Computed values

When NbWMo2S8 (#44) is calculated with r2SCAN+D3(BJ), the atomic volume is 18.2 Å³ per atom.